DFT results

gas-phase reaction SiCl(CH3)3 + Si(O)(OSiH3)2 → Si(CH3)3(OSiCl(OSiH3)2), second reactant: a molecular model of a silanone, which is an Si=O; surface modeled: silica; ωB97X-D3(BJ); Hirshfeld charge on the less positive Si at the reaction site in the product 0.46 e; Hirshfeld charge on the more positive Si at the reaction site in the product 0.56 e
SiClN(C(CH3)(NCH3))(CH3)* + Cl* formation from SiCl2N(C(CH3)(NCH3))(CH3)* on (100)-oriented, nickel-terminated δ-Ni2Si (axes chosen so that b < a < c); rev-vdW-DF2 (remark: not checked against measurements); surface reaction energy ΔE, each adsorbate in its own cell -0.29 eV
amorphous InGaZnO4 of low density (5.24 g/cm³), O atom (bonded to 2 In and 1 Zn at 1.97 to 2.06 Å), defect-free, quenched sample 2; r²SCAN (remark: such values missed their lab check; a learned potential made the glass); ¹⁷O quadrupole coupling constant (C_Q) 4.99 MHz; EFG asymmetry parameter η 0.35
amorphous Ga-Zn oxide (Ga:Zn = 5:1), Ga atom (bonded to 5 O; 3.34 Å from the defect) at an O vacancy holding one H (charge +1; as H on metal; the missing O was bonded to 3 Ga; nearest metals Ga at 1.8 Å, Ga at 2.2 Å, Ga at 2.4 Å, Ga at 3.3 Å and Ga at 3.5 Å); LAK on r²SCAN geometries (remark: such values missed their lab check; a learned potential made the glass; the sign means little, as η is near 1); gallium-71 quadrupolar coupling C_Q 9.0 MHz
clean copper (100) surface, ordered monolayer of the carboxylic acid C19H38O2 (R-COOH → RCOO* + ½ H2, R = octadecyl), 4.51 × 10¹⁴ molecules/cm², 2 per cell; optB88-vdW on rev-vdW-DF2 geometries (remark: not checked against measurements; noisy by about 0.05 eV); Φ_bare 4.83 eV
amorphous InGaZnO_x (In/Ga/Zn molar ratio 1/2/1), Ga atom (bonded to 4 O; 3.41 Å from the defect) at an O vacancy (charge 0; the missing O was bonded to 3 In; nearest metals In at 1.8 Å, In at 2.0 Å, In at 2.6 Å, Ga at 3.4 Å and Ga at 4.0 Å); r²SCAN (remark: not checked against measurements; a learned potential made the glass; includes a lasting rearrangement of the glass; with the core hole its sign may differ); Ga 1s XPS binding energy shift (initial-state approximation) referenced to the mean of all Ga sites in the defect-free film -0.19 eV; initial-state chemical shift of the Ga 1s XPS binding energy from the same atom's defect-free value 0.11 eV
an extra Li atom in borosilicate glass with four B to 15 Si, mean over cells' lowest sites; r²SCAN (remark: not checked against measurements; the glass is a bond-switching model; charge or spin leaves the guest in some cells); (+/0) charge transition level above the VBM 5.35 eV
amorphous HfO2 with 6.7×10¹⁴ OH/cm², reaction O-H* + Hf(NEtMe)4 → O-Hf(NEtMe)3* + HNEtMe (Hf(NEtMe)4 = tetrakis(ethylmethylamido)hafnium) at a full inhibitor layer of (dimethylamino)trimethylsilane (bound by SiMe3(NMe2) + H* → SiC3H9* + C2H7N; 2.5 per nm²), 1.19 nm² periodic slab, gas held at 10 Pa; transition-state theory on r²SCAN+rVV10 (remark: not checked against measurements; a surface atom is drawn up, over an unknown barrier; one patch of a glass that a learned potential made; other bonds change too; with estimated vibrations); −kB d ln k_des/d(1/T) of the gaseous product at 250 °C 0.96 eV; log10 of the pre-exponential factor for product desorption in s⁻¹ at 250 °C 16.5; 250 °C desorption rate constant of the gaseous product, as log10(k/s⁻¹) 7.3